Simulation summary

ordered In0.5Al0.5WO4 [P-3m1] was studied in DFT (LDA) (remark: doubtful: it includes the strain energy of another functional's geometry), where its formation energy equals -2.41 eV/atom.
Bi2CdSn2 [I4/mmm] was studied in PET-OMat-S (machine-learned potential), where its formation energy equals 0.16 eV/atom.
Zn4N2Se [Cmcm] was studied in DFT (r2SCAN), where its formation energy equals -0.03 eV/atom.
ordered NbCo2Al0.5Ga0.5 [I-4m2] was studied in PET-OMat-S (machine-learned potential), where its formation energy equals -0.25 eV/atom.